DFT results

TiAuCuIn [F-43m], (110) surface, 9.0 Å film by r2SCAN -> workfunction 4.64 eV